{"compound": "a-In–Ga–Zn–O with cation ratio In:Ga:Zn = 2:1:3", "system": "O atom (neighbours Ga at 1.90 Å (which has 4 O), Zn at 2.00 Å (4 O), Zn at 2.08 Å (4 O), In at 2.45 Å (6 O), Zn at 2.50 Å (5 O)), sample 4, generated by quenching, no defect introduced, smeared by 1 eV, energy axis anchored to the peak position measured for ZnO", "method": "r2SCAN with half a core hole", "remark": "not checked against measurements; a learned potential made the glass", "O K-edge σ_abs at peak 1 of 2 [Mb]": 1.53, "X-ray absorption cross-section σ at the 2nd of 2 O K-edge peaks [Mb]": 1.16}
{"compound": "the reaction Cu(hfac)(cod)* → Cu(cyclo[CCH2CH2CHCHCH2CH2CH])(hfac)* + H* on Al-terminated θ-CuAl2(001) precovered with 13.7 H per nm²", "system": "1.83 nm² cell, cod: 1,5-cyclooctadiene, hfac: hexafluoroacetylacetonate", "method": "harmonic transition-state theory on r2SCAN+rVV10//rev-vdW-DF2", "remark": "the same calculation in rev-vdW-DF2 missed its lab check on clean surfaces' barriers; the surface itself rearranges; the layer rearranges into a higher form than its reference, and a lower one may exist; an adsorbed state may be short-lived; it may split as it lands; the barrier may be too high, as the path starts above the reactants' lowest state; may include a further rebuilding of the surface; a lower path, on which other bonds change too, may exist; may be too fast, as any rise to the separated fragments isn't counted", "log10 k_f(200 °C) in s⁻¹": -19.3, "log10 k_f(300 °C) in s⁻¹": -13.7, "log10 k_f(400 °C) in s⁻¹": -9.8}